Calculated properties

compound	space group	system	functional	remark	result	lab value
ordered K0.5Rb0.5AuO2	Amm2	(001) in-plane biaxial strain of -1%	DFT-PBEsol	doubtful	lattice constant a 6.009 Å; lattice constant b 4.464 Å; mean distance to the nearest neighbour 2.197 Å	-
ordered SnS1.5Se0.5	P3m1	-	PBE+D3(BJ)	-	lattice constant a 3.708 Å; lattice constant c 11.78 Å; density 4.887 g/cm³; mean distance to the nearest neighbour 2.611 Å	-
NiAs-type manganese(II) selenide	-	+0.5% strain applied along the [1-100] axis	DFT-PBE	-	lattice constant a 3.801 Å; lattice constant c 6.166 Å; density 5.784 g/cm³; mean distance to the nearest neighbour 2.676 Å; shortest distance from Se to its first shell of neighbours 2.676 Å; longest distance from Se to its first shell of neighbours 2.684 Å	unstrained MnSe (Fm-3m): density 5.55 g/cm³ (288 K); unstrained MnSe (NiAs type, P63/mmc): a = 3.87, c = 6.3 Å (powder, 4.2 K, neutron diffraction)
tungsten molybdenum oxide (W2MoO9)	Cmmm	+0.75% strain applied along the [001] axis	DFT-PBEsol	-	lattice constant a 7.404 Å; lattice constant b 12.79 Å; lattice constant c 3.831 Å; density 5.562 g/cm³; mean distance to the nearest neighbour 1.904 Å; shortest distance from O to its first shell of neighbours 1.896 Å	-